Computed values

Compound, Space group, System, Method, Remark, Result
rock-salt PbTe, "Fm-3m, #225", missing Te atom (v_Te), HSE06, further charges may be stable, (2+/0) charge transition level above the VBM 0.78 eV; (2+/0) charge transition level below the CBM 0.37 eV
AgCuCl4, C2/c, -, r2SCAN+rVV10 shifted to the HSE06 gap, -, n at 589 nm 1.71
orthorhombic WTa3B4, "Amm2, #38", -, r²SCAN, -, real part of the relative permittivity at 633 nm -1.2
trigonal Ca2MgC3O9, "P31c, #159", temperature: 300 K, r²SCAN, -, frequency below which phonons contribute 90% of κ_L 192 cm-1